1. amorphous SiO2 with 4.1 OH/nm², reaction O-H* + RuCpEt(CO)2 → O-RuEt(CO)2* + CpH (RuCpEt(CO)2 = dicarbonyl(cyclopentadienyl)(ethyl)ruthenium) at a full inhibitor layer of (dimethylamino)trimethylsilane (bound by SiMe3(NMe2) + H* → SiC3H9* + C2H7N; 2.8 per nm²), at a gas pressure of 10 Pa, in a 1.45 nm² simulation cell: transition-state theory on HSE06-D3(BJ)//r2SCAN+rVV10 (remark: not checked against measurements; a higher saddle may lie on the way; an unconfirmed saddle; one patch of a glass that a learned potential made; the slab has a lower form; with estimated vibrations) Arrhenius parameter Ea for the rate constant from the adsorbed state at 250 °C 3.30 eV, lg(k/s⁻¹) for the reaction starting from the adsorbed state, 250 °C -19.8, log10 of the rate constant of the reverse reaction in s⁻¹ at 250 °C 8.5, log10 of the reactive sticking probability at 250 °C -32.9
2. amorphous Al2O3 with 7.2 OH/nm², reaction Ru(tmm)(CO)3 → Ru(tmm)(CO)2* + CO (Ru(tmm)(CO)3 = tricarbonyl(trimethylenemethane)ruthenium) at a full inhibitor layer of (dimethylamino)trimethylsilane (bound by SiMe3(NMe2) + H* → SiC3H9* + C2H7N; 2.7 per nm²), at a gas pressure of 10 Pa, in a 1.11 nm² simulation cell: transition-state theory on r2SCAN+rVV10 (remark: not checked against measurements; a higher saddle may lie on the way; from a constrained structure, not a true saddle; one patch of a glass that a learned potential made; the slab has a lower form; with estimated vibrations) Arrhenius parameter Ea for the rate constant from the adsorbed state at 250 °C 3.22 eV, log10 of the frequency factor for reaction of the adsorbed molecule in s⁻¹ at 250 °C 13.4, lg(k/s⁻¹) for the reaction starting from the adsorbed state, 250 °C -17.7, log10 of the reactive sticking probability at 250 °C -29.9
3. amorphous Si3N4 with 4.3×10¹⁴ cm⁻² NH2 and 4.3×10¹⁴ cm⁻² NH, reaction [C5H7O2]* + Hf(NMe2)4 → NMe2* + [C5H7O2]Hf(NMe2)3 (Hf(NMe2)4 = tetrakis(dimethylamido)hafnium) at a full inhibitor layer of acetylacetone (enol) (bound by Hacac + NH2* → C5H7O2* + NH3; 3.4 per nm²), at a gas pressure of 10 Pa, in a 1.16 nm² simulation cell: transition-state theory on rev-vdW-DF2//r2SCAN+rVV10 (remark: not checked against measurements; from a constrained structure, not a true saddle; its edge-sharing tetrahedra may be unusually reactive; one patch of a glass that a learned potential made; other bonds change too; the slab has a lower form; with estimated vibrations) Arrhenius parameter Ea for the rate constant from the adsorbed state at 250 °C 5.63 eV, lg(k/s⁻¹) for the reaction starting from the adsorbed state, 250 °C -41.1, log10 of the reactive sticking probability at 250 °C -57.1
4. clean (110) surface of tungsten, reaction MoCl5 → MoCl4* + Cl* at a full inhibitor layer of 1,3-diisopropylimidazol-2-ylidene (bound by IiPr → C9H15N2* + ½ H2; 1.3 per nm²), at a gas pressure of 10 Pa, in a 1.48 nm² simulation cell: transition-state theory on rev-vdW-DF2//r2SCAN+rVV10 (remark: not checked against measurements; an unconfirmed saddle; the inhibitors move aside, over an unknown barrier; with estimated vibrations) Arrhenius parameter Ea for the rate constant from the adsorbed state at 400 °C 0.17 eV, lg(k/s⁻¹) for the reaction starting from the adsorbed state, 400 °C 12.0, log10 of the reactive sticking probability at 400 °C 0.0
5. bare Ru(0001), reaction Ru(dmbd)(CO)3 → Ru(dmbd)(CO)2* + CO* (Ru(dmbd)(CO)3 = tricarbonyl(2,3-dimethylbutadiene)ruthenium) at a full inhibitor layer of butylphosphonic acid (bound by BuPO3H2 → PC4H10O3* + ½ H2; 5.7 per nm²), 1.57 nm² cell, gas at 10 Pa: transition-state theory on rev-vdW-DF2//r2SCAN+rVV10 (remark: not checked against measurements; a surface atom is drawn up, over an unknown barrier; from a constrained structure, not a true saddle; includes a rearrangement of the surface; other bonds change too; the reference layer relaxed to a lower form; the top may be a constrained point on the way into the layer; with estimated vibrations) Arrhenius parameter Ea for the rate constant from the adsorbed state at 250 °C 5.99 eV, lg(k/s⁻¹) for the reaction starting from the adsorbed state, 250 °C -45.9, log10 of the reactive sticking probability at 250 °C -60.2